Computed values

HSE06 predicts that Cu3In2Ga3P2S6 (I-42m) has a calculated direct band gap of 1.77 eV.